DFT results

| Crystal | Case | Method | Remark | Thermochemical threshold at 0 K [eV] |
|---|---|---|---|---|
| F⁻ formation from gaseous ClOF by electron-induced ion-pair dissociation, leaving ClO⁺ | - | CCSD(T)//ωB97X-D3(BJ) | not checked against measurements | 9.00 |
| gas-phase AlH2⁺ production via e⁻ + AlH2(NCO) → AlH2⁺ + NCO + 2e⁻ | - | PBE0-D3(BJ)//ωB97X-D3(BJ) | not checked against measurements | 12.41 |
| dissociative (e,2e) reaction of gas-phase WOS2 leading to neutral WS2 and the O⁺ ion | - | B2GP-PLYP-D3(BJ)//ωB97X-D3(BJ) | not checked against measurements; a ground state's spin is unsure | 20.44 |
| the gas-phase dissociative electron attachment e⁻ + Co(O2CH) → Co + O2CH⁻ | - | PBE0-D3(BJ)//ωB97X-D3(BJ) | not checked against measurements | 0.41 |
| gas-phase dissociative electron attachment e⁻ + MgCl(NMe2) → MgCl⁻ + NMe2 | - | r²SCAN-D4//ωB97X-D3(BJ) | not checked against measurements | 1.16 |
| the gas-phase dissociative electron attachment e⁻ + HfCl2(OMe)2 → HfCl2(OMe) + OCH3⁻ | - | B2GP-PLYP-D3(BJ)//ωB97X-D3(BJ) | not checked against measurements | 3.85 |
| dissociative attachment process e + WO3 → O + WO2⁻ in the gas phase | - | r²SCAN-D4//ωB97X-D3(BJ) | not checked against measurements | 4.27 |
| Cl-atom loss on electron ionization of gaseous ZnCl(NiPr2) (products: Zn(NiPr2)⁺ + Cl + 2 e⁻) | - | PBE0-D3(BJ)//ωB97X-D3(BJ) | not checked against measurements; a ground state's spin is unsure | 11.44 |
| gas-phase dissociative electron attachment e⁻ + Htriaz → triaz⁻ + H | parent molecule: 1,3-diisopropyltriazene, triaz: the neutral radical of the 1,3-diisopropyltriazenido ligand | ωB97M-V//ωB97X-D3(BJ) | not checked against measurements | 2.05 |
| the gas-phase dissociative ionization e⁻ + TaCl5(NCMe) → TaCl5 + MeCN⁺ + 2 e⁻ | NCMe: acetonitrile | PBE0-D3(BJ)//ωB97X-D3(BJ) | not checked against measurements | 12.64 |
| the gas-phase dissociative ionization e⁻ + AsCl2(SH) → AsCl(SH) + Cl⁺ + 2 e⁻ | - | CCSD(T)//ωB97X-D3(BJ) | not checked against measurements | 16.00 |
| F-atom loss on electron ionization of gaseous SeF4 (products: SeF3⁺ + F + 2 e⁻) | - | r²SCAN-D4//ωB97X-D3(BJ) | not checked against measurements | 12.75 |